{"compound": "CNTi2", "space_group": "C2/m, #12", "method": "CHGNet 0.3.0 (machine-learned potential)", "volume [Å³/atom]": 10}
{"compound": "Fr2PtH4", "space_group": "I4/mmm", "method": "r²SCAN+rVV10", "volume [Å³/atom]": 25}
{"compound": "Ga5Ti3", "space_group": "Pmmm, #47", "method": "PBEsol", "formation energy [eV/atom]": -0.5}
{"compound": "AgHf2", "space_group": "Cmmm, #65", "method": "mTASK", "density of states within about 0.2 eV of the Fermi level [states/eV per atom]": 1.043}
{"compound": "3R-AlCuO2", "system": "-1% uniaxial deformation along [0001]", "method": "PET-MAD-S 1.6 (machine-learned potential)", "energy relative to the unstrained cell [meV/atom]": 1.767, "uniaxial stress, positive in tension [GPa]": -5.681}
{"compound": "Fe2TeSeS2", "space_group": "Pm", "system": "at 8 GPa", "method": "WC", "calculated band gap [eV]": 0.0}
{"compound": "AlAsAu2Se4", "space_group": "I-4, #82", "method": "r2SCAN", "volume [Å³/atom]": 26}
{"compound": "C3N3Nb5W", "space_group": "P3m1, #156", "system": "biaxially strained by -1.5% in the (10-10) plane", "method": "PBEsol", "density of states within about 0.4 eV of the Fermi level [states/eV per atom]": 0.371, "energy relative to the unstrained cell [meV/atom]": 11.34, "mean in-plane stress, positive in tension [GPa]": -11.23}
{"compound": "Sr2VNbO6", "space_group": "C2/m", "system": "spins ferromagnetic", "method": "HSE06", "remark": "doubtful", "largest spin moment on one atom [μB]": 1.507}
{"compound": "MoNbPt6", "space_group": "P4/mmm, #123", "system": "biaxially strained by -0.5% in the (001) plane", "method": "LDA (VWN)", "net magnetic moment [μB/atom]": 0.1}
{"compound": "BrCN", "space_group": "P4/nmm, #129", "system": "P = 0.5 GPa", "method": "LDA", "volume [Å³/atom]": 20}
{"compound": "Cd3GeTe4", "space_group": "Pm-3m", "method": "HSE06", "density of states within about 0.2 eV of the Fermi level [states/eV per atom]": 0.245, "shear modulus (Hill average) [GPa]": 25.54, "Young's modulus (Hill average) [GPa]": 66.10, "elastic constant C11 [GPa]": 95.00, "elastic constant C12 [GPa]": 32.61, "elastic constant C44 [GPa]": 22.34}